Calculated properties

| Formula | Space group | System | Functional | Remark | Result |
|---|---|---|---|---|---|
| hexagonal Dy-Ag-Sn compound DyAgSn | P63mc, no. 186 | (10-10) slab, thickness t = 4.1 Å | LDA+U | doubtful | density of states N(E) averaged over approximately E_F ± 0.2 eV 1.533 states/eV per atom |
| tetragonal Ti-Cr-Ga compound Ti4CrGa3 | I4/mmm, no. 139 | (100) slab, thickness t = 6.4 Å | r2SCAN | - | density of states N(E) averaged over approximately E_F ± 0.2 eV 1.020 states/eV per atom |
| monoclinic Pt-Pd-Ni compound Pt2Pd2Ni5 | C2/m, no. 12 | (001) slab, thickness t = 11.0 Å | PBEsol | - | density of states N(E) averaged over approximately E_F ± 0.2 eV 1.536 states/eV per atom; spin polarisation of the electronic states near the Fermi level -67.52 %; maximum atom-resolved spin moment 0.810 μB |
| tetragonal titanium nickel silicide TiNi2Si2 | P4/nmm, no. 129 | - | vdW-DF3-opt1 | - | density of states N(E) averaged over approximately E_F ± 0.2 eV 0.587 states/eV per atom |
| Ni5GeS2 | I4/mmm | - | LDA | - | density of states N(E) averaged over approximately E_F ± 0.2 eV 0.624 states/eV per atom |
| tetragonal strontium lanthanum selenide SrLa4Se5 | I4/mmm, no. 139 | (110) slab, thickness t = 12.1 Å | r2SCAN | - | density of states N(E) averaged over approximately E_F ± 0.2 eV 0.551 states/eV per atom |
| rhombohedral Ru-Co-Ni compound RuCoNi2 | R-3m, no. 166 | (10-10) slab, thickness t = 5.1 Å | PBEsol | - | density of states N(E) averaged over approximately E_F ± 0.2 eV 1.650 states/eV per atom; spin polarisation of the electronic states near the Fermi level -34.01 %; maximum atom-resolved spin moment 1.893 μB |
| tetragonal Zr-W-Mo compound ZrW4Mo5 | P4/mmm, no. 123 | (110) slab, thickness t = 4.5 Å | r2SCAN | - | density of states N(E) averaged over approximately E_F ± 0.2 eV 1.015 states/eV per atom |